Calculated properties

We ran r2SCAN+SOC on monoclinic Sn₃S₂I₂ [C2/m, no. 12] and found that its spin-splitting energy ΔE (VB) is 0.00 meV, its valence-band spin-splitting coefficient α is 0.00 eV Å, its conduction band spin-splitting energy is 0.00 meV and its linear spin-splitting coefficient of the conduction band is 0.00 eV Å.
We ran r2SCAN+SOC on triclinic C₁₆H₁₄BrCuN₂O [P-1, no. 2] and found that its spin-splitting energy ΔE (VB) is 0.00 meV, its valence-band spin-splitting coefficient α is 0.00 eV Å, its conduction band spin-splitting energy is 0.00 meV and its linear spin-splitting coefficient of the conduction band is 0.00 eV Å.
We ran r2SCAN+SOC on monoclinic RbPHS₃ [C2/m, no. 12] and found that its spin-splitting energy ΔE (VB) is 0.00 meV, its valence-band spin-splitting coefficient α is 0.00 eV Å, its conduction band spin-splitting energy is 0.00 meV and its linear spin-splitting coefficient of the conduction band is 0.00 eV Å.
When triclinic CuGaICl₃ [P1, no. 1] is calculated with r2SCAN+SOC, the spin-splitting energy ΔE (VB) is 2 meV, the valence-band spin-splitting coefficient α is 0.06 eV Å, the conduction band spin-splitting energy is 10 meV and the linear spin-splitting coefficient of the conduction band is 0.23 eV Å.
We ran r2SCAN+SOC on orthorhombic C₅H₆N₂ [P2₁2₁2₁, no. 19] and found that its spin-splitting energy ΔE (VB) is 0.00 meV and its conduction band spin-splitting energy is 0.00 meV.
We ran r2SCAN+SOC on hexagonal potassium lead antimonide (KPbSb) [P6₃mc, no. 186] and found that its spin-splitting energy ΔE (VB) is 230 meV and its conduction band spin-splitting energy is 400 meV.
When hexagonal ordered Rb₃As₀.₅P₀.₅ [P-6m2, no. 187] is calculated with r2SCAN+SOC, the spin-splitting energy ΔE (VB) is 0.00 meV and the conduction band spin-splitting energy is 0.00 meV.
When LiCdPSe4 [I-4] is calculated with r2SCAN+SOC, the spin-splitting energy ΔE (VB) is 0.00 meV, the valence-band spin-splitting coefficient α is 0.09 eV Å, the conduction band spin-splitting energy is 0.00 meV and the linear spin-splitting coefficient of the conduction band is 0.06 eV Å.
When monoclinic NaBr·2H₂O [P2₁/c, no. 14] is calculated with r2SCAN+SOC, the spin-splitting energy ΔE (VB) is 0.00 meV, the valence-band spin-splitting coefficient α is 0.00 eV Å, the conduction band spin-splitting energy is 0.00 meV and the linear spin-splitting coefficient of the conduction band is 0.00 eV Å.
When 8H-SiC is calculated with r2SCAN+SOC, the spin-splitting energy ΔE (VB) is 0.00 meV and the conduction band spin-splitting energy is 0.00 meV.
When triclinic C₃₀H₂₄N₄ [P-1, no. 2] is calculated with r2SCAN+SOC, the spin-splitting energy ΔE (VB) is 0.00 meV, the valence-band spin-splitting coefficient α is 0.00 eV Å, the conduction band spin-splitting energy is 0.00 meV and the linear spin-splitting coefficient of the conduction band is 0.00 eV Å.
We ran r2SCAN+SOC on orthorhombic strontium zinc selenide (Sr₂ZnSe₃) [Pnma, no. 62] and found that its spin-splitting energy ΔE (VB) is 0.00 meV, its valence-band spin-splitting coefficient α is 0.00 eV Å, its conduction band spin-splitting energy is 0.00 meV and its linear spin-splitting coefficient of the conduction band is 0.00 eV Å.
When tetragonal cesium uranium sulfide (Cs₂US₄) [I4/mmm, no. 139] is calculated with r2SCAN+SOC, the spin-splitting energy ΔE (VB) is 0.00 meV, the valence-band spin-splitting coefficient α is 0.00 eV Å, the conduction band spin-splitting energy is 0.00 meV and the linear spin-splitting coefficient of the conduction band is 0.00 eV Å.
We ran r2SCAN+SOC on orthorhombic HgO and found that its spin-splitting energy ΔE (VB) is 0.00 meV, its valence-band spin-splitting coefficient α is 0.00 eV Å, its conduction band spin-splitting energy is 0.00 meV and its linear spin-splitting coefficient of the conduction band is 0.00 eV Å.
When orthorhombic AgSeH [Ama2, no. 40] is calculated with r2SCAN+SOC, the spin-splitting energy ΔE (VB) is 0.00 meV, the valence-band spin-splitting coefficient α is 0.10 eV Å, the conduction band spin-splitting energy is 0.00 meV and the linear spin-splitting coefficient of the conduction band is 0.10 eV Å.
When triclinic C₁₀H₁₇N₃O₅ [P-1, no. 2] is calculated with r2SCAN+SOC, the spin-splitting energy ΔE (VB) is 0.00 meV, the valence-band spin-splitting coefficient α is 0.00 eV Å, the conduction band spin-splitting energy is 0.00 meV and the linear spin-splitting coefficient of the conduction band is 0.00 eV Å.
We ran r2SCAN+SOC on C3H16Cd2N2O14S3 [P-1] and found that its spin-splitting energy ΔE (VB) is 0.00 meV, its valence-band spin-splitting coefficient α is 0.00 eV Å, its conduction band spin-splitting energy is 0.00 meV and its linear spin-splitting coefficient of the conduction band is 0.00 eV Å.
When triclinic RbHg(HF₂)F₄ [P-1, no. 2] is calculated with r2SCAN+SOC, the spin-splitting energy ΔE (VB) is 0.00 meV, the valence-band spin-splitting coefficient α is 0.00 eV Å, the conduction band spin-splitting energy is 0.00 meV and the linear spin-splitting coefficient of the conduction band is 0.00 eV Å.
When orthorhombic Sr₃(BH₄)₃(BO₃) [Cmc2₁, no. 36] is calculated with r2SCAN+SOC, the spin-splitting energy ΔE (VB) is 0.00 meV and the conduction band spin-splitting energy is 0.00 meV.
When Nb3SeI4Br3 [P3m1] is calculated with r2SCAN+SOC, the spin-splitting energy ΔE (VB) is 3 meV and the conduction band spin-splitting energy is 7 meV.
We ran r2SCAN+SOC on trigonal Nb₃SeBr₆Cl [P3m1, no. 156] and found that its spin-splitting energy ΔE (VB) is 2 meV, its conduction band spin-splitting energy is 5 meV and its linear spin-splitting coefficient of the conduction band is 0.05 eV Å.
We ran r2SCAN+SOC on alpha-B [R-3m, no. 166] and found that its spin-splitting energy ΔE (VB) is 0.00 meV, its valence-band spin-splitting coefficient α is 0.00 eV Å, its conduction band spin-splitting energy is 0.00 meV and its linear spin-splitting coefficient of the conduction band is 0.00 eV Å.
When monoclinic strontium lead telluride (Sr₅PbTe₆) [C2/m, no. 12] is calculated with r2SCAN+SOC, the spin-splitting energy ΔE (VB) is 0.00 meV, the valence-band spin-splitting coefficient α is 0.00 eV Å, the conduction band spin-splitting energy is 0.00 meV and the linear spin-splitting coefficient of the conduction band is 0.00 eV Å.
When triclinic C₁₇H₁₅NO₂S [P-1, no. 2] is calculated with r2SCAN+SOC, the spin-splitting energy ΔE (VB) is 0.00 meV, the valence-band spin-splitting coefficient α is 0.00 eV Å, the conduction band spin-splitting energy is 0.00 meV and the linear spin-splitting coefficient of the conduction band is 0.00 eV Å.
We ran r2SCAN+SOC on tetragonal Cs₂VOF₅ [I4mm, no. 107] and found that its spin-splitting energy ΔE (VB) is 0.00 meV and its conduction band spin-splitting energy is 0.00 meV.
We ran r2SCAN+SOC on monoclinic ordered Hf₀.₅Ti₀.₅CoBi [Pm, no. 6] and found that its spin-splitting energy ΔE (VB) is 0.00 meV, its conduction band spin-splitting energy is 5 meV and its linear spin-splitting coefficient of the conduction band is 0.12 eV Å.
We ran r2SCAN+SOC on monoclinic Sr-Pa-Sc-Bi compound Sr₂PaScBi₄ [P2/m, no. 10] and found that its spin-splitting energy ΔE (VB) is 0.00 meV, its valence-band spin-splitting coefficient α is 0.00 eV Å, its conduction band spin-splitting energy is 0.00 meV and its linear spin-splitting coefficient of the conduction band is 0.00 eV Å.
We ran r2SCAN+SOC on Sn(PO4)F [Pnma] and found that its spin-splitting energy ΔE (VB) is 0.00 meV, its valence-band spin-splitting coefficient α is 0.00 eV Å, its conduction band spin-splitting energy is 0.00 meV and its linear spin-splitting coefficient of the conduction band is 0.00 eV Å.
When monoclinic barium platinum arsenide (BaPt₄As₆) [C2/c, no. 15] is calculated with r2SCAN+SOC, the spin-splitting energy ΔE (VB) is 0.00 meV, the valence-band spin-splitting coefficient α is 0.00 eV Å, the conduction band spin-splitting energy is 0.00 meV and the linear spin-splitting coefficient of the conduction band is 0.00 eV Å.
When C15H8N2OS [P21] is calculated with r2SCAN+SOC, the spin-splitting energy ΔE (VB) is 0.00 meV and the conduction band spin-splitting energy is 0.00 meV.
We ran r2SCAN+SOC on orthorhombic Rb₄OSe [Fddd, no. 70] and found that its spin-splitting energy ΔE (VB) is 0.00 meV, its valence-band spin-splitting coefficient α is 0.00 eV Å, its conduction band spin-splitting energy is 0.00 meV and its linear spin-splitting coefficient of the conduction band is 0.00 eV Å.
We ran r2SCAN+SOC on cubic sodium mercury iodide (Na₂HgI₄) [Fd-3m, no. 227] and found that its spin-splitting energy ΔE (VB) is 0.00 meV, its valence-band spin-splitting coefficient α is 0.00 eV Å, its conduction band spin-splitting energy is 0.00 meV and its linear spin-splitting coefficient of the conduction band is 0.00 eV Å.